First-principles data

one adsorbed Ag atom on a (110)-oriented Mo substrate compressed by 1.5% along both in-plane directions | r²SCAN+rVV10 | closest Mo separation at the energetically most favourable adsorption site: 2.74 Å | elevation above the unadsorbed surface's outermost atom at the energetically lowest site: 2.21 Å | QTAIM (Bader) charge at the minimum-energy site: -0.23 e | magnitude of the adatom's Hirshfeld magnetic moment (spin only) at the lowest-energy site: 0.00 μ_B